DFT results

HSE06 predicts that calcium nitride (Ca$_{3}$N$_{2}$) [#12] has a lattice parameter along the a axis of 14.94 angstrom, a lattice parameter b of 3.772 angstrom and a cell length c of 9.298 angstrom.
r2SCAN predicts that Nb$_{2}$RuIr$_{3}$ intermetallic [#10] has a lattice parameter along the a axis of 3.899 angstrom, a lattice parameter b of 3.885 angstrom, a cell length c of 6.307 angstrom, a mass per unit volume of 15.78 g/cm^3, an average nearest-neighbor distance ⟨d$_{NN}$⟩ of 2.710 angstrom and an average distance between Ru and its 12 nearest neighbours of 2.739 angstrom.
r2SCAN predicts that Nb substituting for V (site 1 of 2) in CaV3Sb4 [Fmmm] (1 in 12) has a lattice parameter along the a axis of 5.616 angstrom, a lattice parameter b of 9.818 angstrom, a cell length c of 24.19 angstrom and a change in cell volume per atom of 1.204 %.
r2SCAN predicts that molybdenum cobalt nickel silicide (MoCoNi$_{2}$Si$_{5}$) [#44] has a lattice parameter along the a axis of 3.791 angstrom, a lattice parameter b of 3.795 angstrom, a cell length c of 16.66 angstrom, a mass per unit volume of 5.719 g/cm^3, an average nearest-neighbor distance ⟨d$_{NN}$⟩ of 2.316 angstrom and a shortest interatomic distance of 2.285 angstrom.
r2SCAN predicts that the As$_{Zn}$ defect in stannite Cu$_{2}$ZnSiTe$_{4}$ (sublattice concentration 1/4) has a lattice parameter along the a axis of 6.071 angstrom, a cell length c of 11.74 angstrom, an average of the 4 shortest interatomic distances from the doping site of 2.813 angstrom and a change in cell volume per atom of 1.713 %.
r2SCAN gives Cl substituting for O (next to 1 Ge) in CaTiGeO5 [C2/c] (1 in 20) a lattice parameter along the a axis of 6.681 angstrom, a lattice parameter b of 9.050 angstrom, a cell length c of 7.198 angstrom, a mean dopant–nearest-neighbour distance of 2.173 angstrom and a change in cell volume per atom of 3.253 %.
r2SCAN predicts that niobium molybdenum nitride (Nb$_{3}$MoN$_{4}$) [#187] has a lattice parameter along the a axis of 2.954 angstrom and a cell length c of 11.12 angstrom.
r2SCAN predicts that Cs$_{2}$Ga$_{3}$ intermetallic [#139] has a lattice parameter along the a axis of 6.200 angstrom, a cell length c of 16.63 angstrom, a mass per unit volume of 4.937 g/cm^3, an average nearest-neighbor distance ⟨d$_{NN}$⟩ of 3.059 angstrom and a shortest interatomic distance of 2.561 angstrom.
r2SCAN gives the Hf$_{Zr}$ defect (12-fold site) in ordered Zr$_{0.75}$Ti$_{0.25}$Rh [#123] (sublattice concentration 1/12) a lattice parameter along the a axis of 3.116 angstrom, a cell length c of 13.87 angstrom, an average of the 12 shortest interatomic distances from the doping site of 2.888 angstrom and a change in cell volume per atom of -0.283 %.
PBEsol predicts that the Gd$_{Nb}$ defect (8-fold site) in hexagonal Nb$_{5}$Si$_{3}$ (sublattice concentration 1/20) has a lattice parameter along the a axis of 7.544 angstrom, a cell length c of 5.260 angstrom, an average of the 8 shortest interatomic distances from the doping site of 2.733 angstrom and a change in cell volume per atom of 1.665 %.
r2SCAN gives ordered In$_{0.8}$Al$_{0.2}$As$_{0.8}$Sb$_{0.2}$ [#119] a lattice parameter along the a axis of 4.316 angstrom and a cell length c of 30.57 angstrom.
r2SCAN gives ordered In$_{0.75}$Ga$_{0.25}$P$_{0.5}$Sb$_{0.5}$ [#6] a lattice parameter along the a axis of 7.486 angstrom, a lattice parameter b of 4.322 angstrom and a cell length c of 7.564 angstrom.
PBEsol gives LiErNiSn intermetallic [#216] a lattice parameter along the a axis of 6.458 angstrom, a mass per unit volume of 8.671 g/cm^3, an average nearest-neighbor distance ⟨d$_{NN}$⟩ of 2.796 angstrom and an average distance between Er and its 8 nearest neighbours of 2.796 angstrom.
r2SCAN gives Ag2ZnSnSTe3 [Cm] a lattice parameter along the a axis of 8.481 angstrom, a lattice parameter b of 8.717 angstrom and a cell length c of 7.671 angstrom.
r2SCAN predicts that the Co$_{Al}$ defect in NiAs-type AlAs [#194] (sublattice concentration 1/18) has a lattice parameter along the a axis of 3.755 angstrom, a cell length c of 5.839 angstrom, an average of the 6 shortest interatomic distances from the doping site of 2.536 angstrom and a change in cell volume per atom of -1.402 %.
PBEsol gives CaSiO$_{3}$-walstromite a lattice parameter along the a axis of 6.641 angstrom, a lattice parameter b of 6.685 angstrom and a cell length c of 9.259 angstrom.
r2SCAN gives strontium copper gallium silicide (SrCuGaSi$_{2}$) [#119] a lattice parameter along the a axis of 4.288 angstrom, a cell length c of 10.02 angstrom, a mass per unit volume of 4.992 g/cm^3, an average nearest-neighbor distance ⟨d$_{NN}$⟩ of 2.615 angstrom and a shortest interatomic distance of 2.397 angstrom.
r2SCAN predicts that HfCoSi [P4/nmm] has a lattice parameter along the a axis of 3.705 angstrom, a cell length c of 6.322 angstrom, a mass per unit volume of 10.16 g/cm^3, an average nearest-neighbor distance ⟨d$_{NN}$⟩ of 2.444 angstrom and a shortest interatomic distance of 2.307 angstrom.
r2SCAN predicts that Mn substituting for Sn in ZnSnSb2 [I-42d] (25% Mn) has a lattice parameter along the a axis of 6.254 angstrom, a cell length c of 12.57 angstrom, an average of the 4 shortest interatomic distances from the doping site of 2.691 angstrom and a change in cell volume per atom of -2.556 %.
r2SCAN gives the Pb$_{Ag}$ defect in ordered Rb$_{0.5}$K$_{0.5}$AgTe [#164] (sublattice concentration 1/8) a lattice parameter along the a axis of 4.882 angstrom, a cell length c of 10.00 angstrom, an average of the 3 shortest interatomic distances from the doping site of 3.076 angstrom and a change in cell volume per atom of 3.856 %.
r2SCAN gives Ba1 Co1 O8 Te2 [C2/m] a lattice parameter along the a axis of 8.484 angstrom, a lattice parameter b of 5.830 angstrom, a cell length c of 7.909 angstrom, a mass per unit volume of 4.941 g/cm^3, an average nearest-neighbor distance ⟨d$_{NN}$⟩ of 1.917 angstrom and a β angle of the conventional unit cell of 95.32 deg.
r2SCAN+rVV10 predicts that BP [#194] has a lattice parameter along the a axis of 3.199 angstrom, a cell length c of 7.899 angstrom, a mass per unit volume of 1.982 g/cm^3, an average nearest-neighbor distance ⟨d$_{NN}$⟩ of 1.847 angstrom and an average distance between P and its 3 nearest neighbours of 1.847 angstrom. When BP (cubic, F-43m) is measured, the density is 2.97 g/cm³.
r2SCAN predicts that the Ga$_{Zn}$ defect in ordered Cd$_{0.8}$Zn$_{0.2}$O [#160] (sublattice concentration 1/4) has a lattice parameter along the a axis of 3.485 angstrom, a cell length c of 43.84 angstrom, an average of the 4 shortest interatomic distances from the doping site of 1.916 angstrom and a change in cell volume per atom of 0.179 %.
r2SCAN gives the Cl$_{F}$ defect (1-fold site) in CsSbF$_{4}$ [#5] (sublattice concentration 1/16) a lattice parameter along the a axis of 8.266 angstrom, a lattice parameter b of 5.102 angstrom, a cell length c of 6.963 angstrom, a mean dopant–nearest-neighbour distance of 2.462 angstrom and a change in cell volume per atom of 4.134 %.